Computed values

LaZnRhGe2 (space group I-4m2), (100) surface, 6.2 Å film by r2SCAN+SOC => work function 3.83 eV
monoclinic Sc3Pd7 (space group C2/m, monoclinic), (100) facet, 7.0 Å thin film by HSE06 => work function 3.66 eV